Computed values

Task: estimate the DFT-PBEsol result for Li2O [Fm-3m].
Answer: a-axis lattice constant 4.586 Å, density 2.058 g/cm3, mean nearest-neighbour distance 1.986 Å, shortest Li–neighbor distance in the first coordination shell 1.986 Å and longest Li bond length in the first coordination shell 1.986 Å
Experimentally, it has a = 4.61 Å (fluorite) and a density of 2.013 g/cm³ (given as specific gravity).